First-principles data

Within HSE06+D3, Zr2S3Se (Pmn2_1, No. 31) is found to have a volume of 24.3 Å³/atom.

beta-Mn-type Mo3Al2C was studied in PBEsol, where its density of states within about 0.4 eV of the Fermi level equals 0.664 states/eV per atom.

A neutral V_Fe center in TiFeCoGa (F-43m, No. 216) (32-atom supercell, elemental reference states) was studied in HSE06 (remark: doubtful: it includes the strain energy of another functional's geometry), where its formation energy equals 1.00 eV.

Within HSE12s, the (110) face of Au2AgZn (P4/mmm, No. 123) (6.3-Å-thick slab) (remark: doubtful) is found to have a density of states within about 0.2 eV of the Fermi level of 0.225 states/eV per atom.

Within r2SCAN, RuSn4 (Ccce, No. 68) (remark: doubtful: this method may have relaxed the cell to another structure than the given one) is found to have a density of states within about 0.2 eV of the Fermi level of 0.441 states/eV per atom.

Within r2SCAN+rVV10+SOC, the (001) face of YAgSe2 (P2_12_12_1, No. 19) (20.4-Å-thick slab) is found to have an ionization energy of 6.08 eV.

Within WC, a (110) film of SrSiAs2 (about 10 Å thick (on the ordered crystal's own axes), with Sb for the outermost As) is found to have an ionization energy of 4.32 eV.

Within PBEsol+D3(BJ), a neutral V_P center (next to 3 Al and 1 Ga) in InGa2Al3P6 (P3m1, No. 156) (supercell size: 48 atoms) (remark: doubtful: the moment doesn't fit the electron count, so bands are partly filled on this k-mesh) is found to have a net spin moment of the cell of 0.579 μB and a largest spin moment on one atom of 0.052 μB.